We ran LDA on Ga3P2As in Imm2 (on the lattice of Al3P2As) and found that its theoretical E_g (direct) is 1.269 eV.
We ran SCAN on hexagonal Li1 Se2 Ta1 in P-6m2 (remark: doubtful: it includes the strain energy of another functional's geometry) and found that its formation energy per atom is -1.00 eV/atom.